DFT results

[DFT-HSE06] VTl3O4 (space group No. 44): calculated band-gap energy = 3.15 eV
[DFT-r2SCAN] orthorhombic perovskite SnCdO3: ΔE_f = -1.64 eV atom⁻¹
[DFT-r2SCAN] YNb3O6 (space group P6322): density = 6.03 g/cm³, cohesive energy E_c = 7.04 eV atom⁻¹
[DFT-r2SCAN] La2BeO4 (space group P21/c): bulk modulus B_0 = 125 GPa
[DFT-PBEsol] OsSi2 (space group No. 12): ΔE_f = -0.48 eV atom⁻¹ [experimental value: OsSi2 (Cmce): formation enthalpy -24.6 kcal/mol (298 K)]
[r²SCAN, from the Fermi surface] Sc2HfTi6 (space group P6/mmm): average plasma frequency ω_p = 2.62 eV
[r²SCAN+rVV10, averaged at 300 K] HfBi2O4S (space group No. 14): ⟨m_h*⟩ = 1.18 m0
[Ziman's formula (on r²SCAN's electron-phonon coupling, with PBEsol's spin-orbit correction)] HfMg2N2 (space group No. 166), spin-orbit: if heavy: phonon-limited TCR at room temperature (r2SCAN, including any SOC correction) = 0.482 % per K
[DFT-HSE06] PbZnTe2 (space group R3m): ΔE_f = -0.47 eV atom⁻¹
[DFT-PBEsol] Sc3As2Te(01-12) surface (space group No. 164): surface energy σ = 0.69 J/m^2
[HSE06+D3] RbInI2 (space group Pnma): calculated band-gap energy = 1.34 eV
[DFT-r2SCAN] SnMgAsP (space group No. 33): magnetization M = 0.00 μB per atom
[DFT-r2SCAN] Sn4BiPTe4 (space group No. 160): density = 6.61 g/cm³, cohesive energy E_c = 2.95 eV atom⁻¹, total DOS at the Fermi energy = 0.02 per eV per atom
[a fit to the RPA's screening (on r²SCAN's bands)] Mg2TeSe (space group No. 194): range-separation parameter μ = 1.20 Å⁻¹
[r²SCAN+rVV10] Al4Mg (space group No. 164): bulk modulus B_0 = 75 GPa
[DFT-r2SCAN] Mn2NbP12 (space group No. 15): maximum local magnetic moment = 0.48 μ_B, volume magnetization μ_0M = 0.00 T, energy advantage of parallel spin alignment over the best alternative arrangement = -32 meV per magnetic atom